bare ruthenium(0001), bis(ethylcyclopentadienyl)ruthenium adsorbed on a full inhibitor layer of hexanethiol (bound by HexSH → C6H13S* + ½ H2; 5.7 per nm²), less one molecule per cell,, A = 1.57 nm², P = 10 Pa; transition-state theory on optB88-vdW//r2SCAN+rVV10 (remark: not checked against measurements; with estimated vibrations); log10 of the equilibrium fractional coverage by the intact molecule, ignoring reactions (250 °C): -7.9